Calculated properties

[LDA] Co2Zn2Ge (space group P-3m1), -2.4% uniaxial strain along [11-20]: lowest optical phonon at the zone centre (negative if imaginary) = 121.6 cm⁻¹
[GGA-PBEsol] hexagonal TiRhP (space group P-62m, #189): lowest optical phonon at the zone centre (negative if imaginary) = 104.0 cm⁻¹
[GGA-PBEsol] Sc3Pb (space group Pm-3m): lowest optical phonon at the zone centre (negative if imaginary) = 127.3 cm⁻¹
[PBEsol+D3(BJ)] rhombohedral LaLiO2 (space group R-3m, #166): lowest optical phonon at the zone centre (negative if imaginary) = 149.0 cm⁻¹
[r²SCAN] monoclinic Cu3Au2Sn (space group C2/m, #12), -3% biaxial strain parallel to (010), zero out-of-plane strain: lowest optical phonon at the zone centre (negative if imaginary) = 82.09 cm⁻¹
[r²SCAN] monoclinic Ga2AlP2As (space group Cm, #8), under uniaxial strain of -0.8% in the [100] direction: lowest optical phonon at the zone centre (negative if imaginary) = 70.02 cm⁻¹, mean electronic relative permittivity = 9.144, long-wavelength refractive index (mean over directions) = 3.024
[PET-MAD-S 1.6 (machine-learned potential)] tetragonal VTa2W3 (space group P4/mmm, #123): lowest optical phonon at the zone centre (negative if imaginary) = 69.66 cm⁻¹
[BLYP] tetragonal NbPtCu2 (space group P4/mmm, #123): lowest optical phonon at the zone centre (negative if imaginary) = 17.36 cm⁻¹
[HSE06+D3(BJ)] monoclinic ScSBr (space group C2/m, #12): lowest optical phonon at the zone centre (negative if imaginary) = 39.64 cm⁻¹
[r²SCAN] rhombohedral NaScBi2O6 (space group R3, #146): lowest optical phonon at the zone centre (negative if imaginary) = 110.8 cm⁻¹
[SevenNet-0 (machine-learned potential)] Ca3Hf2O7 (space group I4/mmm): lowest optical phonon at the zone centre (negative if imaginary) = -135.8 cm⁻¹
[r²SCAN] Ag2BiGaO4 (space group P-3m1) (remark: doubtful): lowest optical phonon at the zone centre (negative if imaginary) = 21.85 cm⁻¹
[r2SCAN+D3(BJ)] orthorhombic ScVO4 (space group Cmcm, #63): lowest optical phonon at the zone centre (negative if imaginary) = 142.8 cm⁻¹, mean electronic relative permittivity = 4.147, long-wavelength refractive index (mean over directions) = 2.036
[LDA] orthorhombic CsSnH (space group Ama2, #40): lowest optical phonon at the zone centre (negative if imaginary) = 44.43 cm⁻¹
[r²SCAN] cubic Cr2Co (space group Fd-3m, #227), biaxially strained by -1% in the (111) plane: lowest optical phonon at the zone centre (negative if imaginary) = 139.3 cm⁻¹
[PET-MAD-S 1.6 (machine-learned potential)] rhombohedral PbGe3 (space group R3m, #160), same cell size and shape as SnGe3: lowest optical phonon at the zone centre (negative if imaginary) = 22.81 cm⁻¹